compound, space group, case, functional, E_surf [J/m²]
orthorhombic perovskite cadmium metatitanate, #62, (112) surface plane, DFT-r2SCAN, 1.1